DFT results

formula, symmetry, functional, remark, hole mass (harmonic mean over directions) [m_e]
Cs₃Ca₂Cl₇, I4/mmm, mBJ, doubtful, 3.362